Simulation summary

Crystal & Symmetry & Case & Theory & Surface energy [J/m²] \\
\hline
monoclinic Li4O6TeZn & C2/m & (0 1 0) surface & DFT (r2SCAN) & 0.6 \\